DFT results

- LaAgAl₃ (Cmcm, no. 63): DFT (r2SCAN) electric field gradient (EFG) V_zz at lanthanum nuclei 4.69 ×10²¹ V/m², EFG asymmetry parameter η at the La site 0.14, magnitude of e²qQ/h at the La site 23.4 MHz, frequency of the uppermost La NQR line 5.00 MHz, electric field gradient (EFG) V_zz at silver nuclei -2.23 ×10²¹ V/m², EFG asymmetry parameter η at the Ag site 0.88